Calculated properties

DFT-PBEsol gives the point defect Rh(Zn) in stannite-type Cu2S4SnZn (1/4 substitution) a substitution energy E_sub of 1.84 eV. OFR2 predicts that Zr substituting for Ca in SrCaSi4 (I-4m2) (1 in 5) (remark: doubtful: it includes the strain energy of another functional's geometry) has a substitution energy E_sub of 0.72 eV. BEEF-vdW gives Cu substituting for Ni (next to 8 Al and 6 Ni) in RuNi3Al4 (P4/mmm) (1 in 12) (remark: doubtful: it includes the strain energy of another functional's geometry) a substitution energy E_sub of 0.82 eV. DFT (r2SCAN) predicts that the point defect Cu(Ga) (site 1 of 2) in AlFe2Ga (#221) (1/8 substitution) has a substitution energy E_sub of 0.12 eV. rVV10 gives the point defect Te(Se) (site 2 of 4) in Hf2Se8TaTi (#10) (1/16 substitution) a substitution energy E_sub of 0.64 eV. DFT-PBEsol predicts that the point defect As(N) in MgNZr3 (#221) (1/8 substitution) has a substitution energy E_sub of 4.37 eV. PET-OMat-S (machine-learned potential) predicts that the point defect Ni(Al) (14-fold site) in Al8LuMn4 (#12) (1/16 substitution) has a substitution energy E_sub of 0.43 eV. DFT-PBEsol gives the point defect Ag(Au) (next to 2 Au, 3 In and 4 Sb) in Au4In3Sb (#25) (1/16 substitution) a substitution energy E_sub of 0.32 eV. r²SCAN+D3(BJ) predicts that a vanadium dopant on a Nb site in MoNbSe8Ta2 (#187) (1/4 substitution) (remark: doubtful) has a substitution energy E_sub of 0.01 eV. hybrid DFT (HSE06) predicts that the point defect Sc(Ba) (site 2 of 2) in BaO3Ti (#20) (1/6 substitution) (remark: doubtful: it includes the strain energy of another functional's geometry) has a substitution energy E_sub of 0.92 eV. hybrid DFT (HSE06) predicts that the point defect Hg(Al) (4-fold site) in Al5Ba5Sn (#187) (1/20 substitution) has a substitution energy E_sub of -0.16 eV. hybrid DFT (HSE06) predicts that the point defect Na(Cu) in chalcopyrite CuGaSe2 (#122) (1/8 substitution) (remark: doubtful: it includes the strain energy of another functional's geometry) has a substitution energy E_sub of -0.83 eV.